With r²SCAN, we obtain for an H atom in an interstitial position near the boundary between nitrided SiO2 and 4H-SiC polar faces (2.1 Å into the 4H-SiC from interface 2, the C face, (000-1), of 4H-SiC against nitrided SiO2, bonded to 1 C at charge +1, bonded to 1 C at charge -1) (remark: one site in one model; the same calculation in HSE06 missed its lab check) a trap energy E_T − E_V for the +1/0 transition, with E_V of 4H-SiC of 0.73 eV and a trap energy E_T − E_V for the 0/-1 transition, with E_V of 4H-SiC of 1.21 eV.